Calculated properties

Task: estimate the r²SCAN+U result for Mn$_{2}$OF$_{3}$ (space group Imma).
Answer: ρ$_{calc}$ 4.24 g/cm^3 and decomposition energy (negative if stable) 31 meV atom⁻¹